Calculated properties

cubic Tl4CdPu3O12 [No. 229] | r2SCAN+U | electrons per atom (filled shells, Pu 6d) 1.7 | band centre from the valence band top (filled shells, Pu 6d) -4.14 eV | electrons per atom (filled shells, Pu 5f) 4.7 | band centre from the valence band top (filled shells, Pu 5f) -2.14 eV | electrons per atom (filled shells, O 2p) 4.6 | band centre from the valence band top (filled shells, O 2p) -2.64 eV